With r2SCAN molecular dynamics, we obtain for one impact of a neutral 4 eV Xe atom on clean Pt(111) surface (projectile launched 45° from the normal, aimed to miss one top-layer platinum atom by 0.94 Å and another by 1.90 Å, 0 K substrate) (remark: not checked against measurements; one trajectory, not a mean) an exit angle of the scattered Xe from the surface normal of 63 deg and a change in flight direction of the Xe projectile on reflection of 72 deg.